First-principles data

NbW2S6 (space group Cm), sheet, 1 layer by rVV10 -> density of states N(E) averaged over approximately E_F ± 0.2 eV 0.353 states/eV per atom
WGeSn (space group C2/m, monoclinic) by DFT (PBEsol) -> density of states N(E) averaged over approximately E_F ± 0.2 eV 0.345 states/eV per atom